Q: What does HSE06 on r²SCAN geometries give for an O atom (bonded to 2 In and 3 Zn at 1.95 to 2.50 Å) in amorphous indium zinc oxide with an atomic In:Zn ratio of 1:1 (pristine structure from quench run 4) (remark: such values missed their lab check; a learned potential made the glass)?
A: The ¹⁷O QCC (C_Q) is 3.18 MHz.

Task: estimate the HSE06 on r²SCAN geometries result for the nearest metal to an H on metal at interstitial H (charge -1) in a-In–Ga–Zn–O with cation ratio In:Ga:Zn = 1:1:4 (remark: such values missed their lab check; a learned potential made the glass; some sites include a lasting rearrangement of the glass; most sites probably have a lower form).
Answer: highest gallium-71 quadrupolar coupling magnitude C_Q across 4 sites where the atom is gallium 29.6 MHz and 1σ width of the distribution of ⁷¹Ga quadrupolar coupling magnitudes C_Q over 4 sites where that atom is gallium 3.8 MHz

Q: What does HSE06-D3(BJ)//r²SCAN+rVV10 give for the etch step (*Si)(*SiH)2SiH + HCl(g) → (*Si)(*SiH)2SiCl + H2(g) (HCl replacing H) on Si(110) with a monolayer of H (one on each outermost Si atom) (supercell cross-section 1.25 nm²) (remark: not checked against measurements)?
A: The adsorption energy E_ads before reaction (negative = exothermic) is -0.16 eV, the overall reaction energy (isolated reactants to isolated products) is -0.80 eV and the ΔE (separated reactants → adsorbed products) is -0.11 eV.

Task: estimate the r2SCAN meta-GGA result for wurtzite AlN with Ca on 8.33% of the cation sites and Zr on 8.33% of the cation sites ((0001) film at -2% biaxial strain, one quasi-random Al40Ca4Zr4N48 cell) (remark: not checked against measurements).
Answer: c-axis longitudinal speed of sound under open-circuit conditions 9.90 km/s